{"compound": "Mg3HgSe4", "space_group": "P-43m", "method": "HSE06", "calculated widest gap in the density of states around EF [eV]": 2.289, "calculated gap between the highest occupied and lowest unoccupied levels [eV]": 2.289}
{"compound": "Cd2HgO3", "space_group": "R-3m", "method": "r2SCAN", "calculated widest gap in the density of states around EF [eV]": 0.427, "calculated gap between the highest occupied and lowest unoccupied levels [eV]": 0.427}
{"compound": "Fe13Ir3", "space_group": "P4/mmm", "system": "neutral vacant Ir site (site 2 of 3), Ir-rich limit, 32-atom supercell", "method": "PBEsol", "E_form [eV]": 2.28}
{"compound": "YSc2InN", "space_group": "P4/mmm", "method": "r2SCAN", "crystallographic density Dx [g/cm³]": 5.286, "mean nearest-neighbor separation [Å]": 2.466, "average distance from Sc to its 2 nearest neighbors [Å]": 2.256, "average distance from Y to its 2 nearest neighbors [Å]": 2.374}
{"compound": "InTe(101) surface", "space_group": "I4/mcm", "system": "t_film = 5.4 Å", "method": "HSE06", "CBM depth below vacuum [eV]": 3.89}
{"compound": "Ti4CoPt3Si4", "space_group": "Pm", "system": "Pd substituting for Pt (site 2 of 3), 1 in 6", "method": "PBEsol", "density of states within about 0.4 eV of the Fermi energy [states/eV per atom]": 0.581}
{"compound": "Au2SbTe(11-20) surface", "space_group": "R-3m", "system": "t_film = 6.1 Å", "method": "mTASK", "E_vac − EF [eV]": 4.05}
{"compound": "BaYAgSSe2", "space_group": "Cmcm", "method": "HSE06", "cell length a [Å]": 4.238, "cell parameter along the b axis [Å]": 14.05, "unit-cell parameter c [Å]": 10.48, "crystallographic density Dx [g/cm³]": 5.577, "mean nearest-neighbor separation [Å]": 2.717, "average distance from Y to its 6 nearest neighbors [Å]": 2.881}